According to r²SCAN, GdLu7O12 (I212121) (at 300 K) has a cubic force at classical thermal amplitudes (% of harmonic) of 15, a four-phonon share of heat-carrying phonon scattering in per cent of 2 and a 100 × κC/(κP + κC) of 6.
At the r²SCAN level, γ-lithium metaborate (300 K) shows a cubic force at classical thermal amplitudes (% of harmonic) of 11, a four-phonon share of heat-carrying phonon scattering in per cent of 4 and a 100 × κC/(κP + κC) of 1.
At the r²SCAN level, 2H-AuAlO2 (P63/mmc) (at 300 K) shows a cubic force at classical thermal amplitudes (% of harmonic) of 15, a four-phonon share of heat-carrying phonon scattering in per cent of 11 and a 100 × κC/(κP + κC) of 1.
At the r²SCAN level, ZnGaON (Pmc21) (at 600 K) shows a cubic force at classical thermal amplitudes (% of harmonic) of 24, a four-phonon share of heat-carrying phonon scattering in per cent of 14 and a 100 × κC/(κP + κC) of 1.
According to r2SCAN+rVV10, Ba4Fe2S4I5 (I4/m) (at 300 K) has a cubic force at classical thermal amplitudes (% of harmonic) of 19, a four-phonon share of heat-carrying phonon scattering in per cent of 12 and a 100 × κC/(κP + κC) of 13.
According to r2SCAN+rVV10, Cu2CrSe4 (I-42m) (at 600 K) has a cubic force at classical thermal amplitudes (% of harmonic) of 27, a four-phonon share of heat-carrying phonon scattering in per cent of 19 and a 100 × κC/(κP + κC) of 5.
At the r2SCAN+rVV10 level, Ba3SeS2 (P-3m1) (600 K) shows a cubic force at classical thermal amplitudes (% of harmonic) of 28, a four-phonon share of heat-carrying phonon scattering in per cent of 14 and a 100 × κC/(κP + κC) of 7.
According to r2SCAN+rVV10, AsS2 (P21) (at 300 K) has a cubic force at classical thermal amplitudes (% of harmonic) of 16, a four-phonon share of heat-carrying phonon scattering in per cent of 7 and a 100 × κC/(κP + κC) of 6.
According to r2SCAN+rVV10, ZnSnSb2 (I-42d) (at 300 K) has a cubic force at classical thermal amplitudes (% of harmonic) of 19, a four-phonon share of heat-carrying phonon scattering in per cent of 16 and a 100 × κC/(κP + κC) of 1.
According to r²SCAN, RbNaO (P4/nmm) (300 K) has a cubic force at classical thermal amplitudes (% of harmonic) of 20, a four-phonon share of heat-carrying phonon scattering in per cent of 22 and a 100 × κC/(κP + κC) of 11.
At the r²SCAN level, chalcopyrite CuBS2 (300 K) shows a cubic force at classical thermal amplitudes (% of harmonic) of 16, a four-phonon share of heat-carrying phonon scattering in per cent of 8 and a 100 × κC/(κP + κC) of 2.
At the r2SCAN+rVV10 level, β-TeI (C2/m) (at 600 K) shows a cubic force at classical thermal amplitudes (% of harmonic) of 29, a four-phonon share of heat-carrying phonon scattering in per cent of 23 and a 100 × κC/(κP + κC) of 19.
According to r²SCAN, Cu2ZnIn2S5 (Cm) (300 K) has a cubic force at classical thermal amplitudes (% of harmonic) of 22, a four-phonon share of heat-carrying phonon scattering in per cent of 19 and a 100 × κC/(κP + κC) of 2.
At the r2SCAN+U level, MnAlO3 (P-1) (600 K) shows a cubic force at classical thermal amplitudes (% of harmonic) of 18, a four-phonon share of heat-carrying phonon scattering in per cent of 8 and a 100 × κC/(κP + κC) of 10.
At the r2SCAN+rVV10 level, Pt2SnS6 (C2/m) (at 300 K) shows a cubic force at classical thermal amplitudes (% of harmonic) of 14, a four-phonon share of heat-carrying phonon scattering in per cent of 5 and a 100 × κC/(κP + κC) of 0.00.
At the r²SCAN level, hafnium zirconate (I4_1md) (600 K) shows a cubic force at classical thermal amplitudes (% of harmonic) of 19, a four-phonon share of heat-carrying phonon scattering in per cent of 12 and a 100 × κC/(κP + κC) of 10.
According to r²SCAN, beta-Ti2Se (300 K) has a cubic force at classical thermal amplitudes (% of harmonic) of 15, a four-phonon share of heat-carrying phonon scattering in per cent of 3 and a 100 × κC/(κP + κC) of 4.
At the r²SCAN level, AgZn2InS4 (I-42m) (at 300 K) shows a cubic force at classical thermal amplitudes (% of harmonic) of 22, a four-phonon share of heat-carrying phonon scattering in per cent of 29 and a 100 × κC/(κP + κC) of 3.
According to r2SCAN+rVV10, Th3P4-type Th3Sb4 (600 K) has a cubic force at classical thermal amplitudes (% of harmonic) of 22, a four-phonon share of heat-carrying phonon scattering in per cent of 9 and a 100 × κC/(κP + κC) of 13.
At the r2SCAN+rVV10 level, rhombohedral moly disulfide (300 K) shows a cubic force at classical thermal amplitudes (% of harmonic) of 11, a four-phonon share of heat-carrying phonon scattering in per cent of 2 and a 100 × κC/(κP + κC) of 0.00.
According to r²SCAN, LiPrO2 (P2_1/c) (300 K) has a cubic force at classical thermal amplitudes (% of harmonic) of 15, a four-phonon share of heat-carrying phonon scattering in per cent of 12 and a 100 × κC/(κP + κC) of 20.
At the r²SCAN level, BaCu(TeO3)2 (C2/c) (at 300 K) shows a cubic force at classical thermal amplitudes (% of harmonic) of 18, a four-phonon share of heat-carrying phonon scattering in per cent of 14 and a 100 × κC/(κP + κC) of 13.
At the r²SCAN level, Al7BN8 (Cm) (at 300 K) shows a cubic force at classical thermal amplitudes (% of harmonic) of 11 and a four-phonon share of heat-carrying phonon scattering in per cent of 3.
According to r²SCAN, baddeleyite-type scandium oxide fluoride (300 K) has a cubic force at classical thermal amplitudes (% of harmonic) of 13, a four-phonon share of heat-carrying phonon scattering in per cent of 8 and a 100 × κC/(κP + κC) of 7.